Calculated properties

Task: estimate the DFT (PBEsol) result for LiIrS2 (P63/mmc) (remark: without LO-TO splitting).
Answer: maximum zone-center phonon frequency (no LO-TO splitting) 351 cm-1